We ran HSE06 on r²SCAN geometries on an O atom (bonded to 3 In; 3.34 Å from the defect) at an O vacancy (charge 0; the missing O was bonded to 4 In; nearest metals In at 1.7 Å, In at 1.9 Å, In at 2.1 Å, In at 2.6 Å and Zn at 3.2 Å) in amorphous In-Ga-Zn oxide (In:Ga:Zn = 5:1:3) (remark: such values missed their lab check; a learned potential made the glass; it may ionize in a larger cell) and found that its ¹⁷O quadrupolar coupling constant C_Q is 4.07 MHz. When the first intermediate in the aqueous cleavage of the Si-N bond of Si(SiH3)(NH2)2-NHSiH3 (a cluster model of silicon-rich nitride) by HF2⁻ (3 further explicit waters, etchant at 1 mol/L, associative path; at this point: adduct) is calculated with B3LYP-D4/C-PCM, the silicon–nitrogen separation along the bond to the leaving group is 1.738 Å, the length of the new Si-F bond is 1.750 Å and the entering group–reaction centre–leaving group bond angle is 90 deg. We ran LAK on r²SCAN geometries on a Ga atom (neighbours O at 1.83, 1.88, 2.03 and 2.20 Å; nearest metal Ga at 2.74 Å; 1.86 Å from the defect) at an O vacancy (charge +1; the missing O was bonded to 3 Ga; nearest metals Ga at 1.6 Å, Ga at 1.9 Å, Ga at 2.1 Å, Zn at 3.2 Å and Ga at 3.2 Å) in amorphous Ga-Zn-O with Ga:Zn = 2:1 (remark: a learned potential made the glass; this form is never the stable one in HSE06) and found that its s-projected atomic spin population (PAW sphere) is 0.072 electrons, its spin-up minus spin-down p occupancy of the atom's PAW sphere is 0.064 electrons and its local d spin magnetization in the PAW sphere is 0.007 electrons. When wurtzite GaN co-doped with Zn (33.3% of cation sites) and Nb (16.7% of cation sites) (stress-free, one quasi-random Ga24Zn16Nb8N48 cell, single domain) is calculated with DFT-PBEsol (remark: not checked against measurements), the piezoelectric modulus e33 is 1.48 C m⁻², the piezoelectric modulus e31 is -0.44 C m⁻², the piezoelectric modulus e15 is -0.16 C m⁻² and the e31,f is -1.07 C m⁻².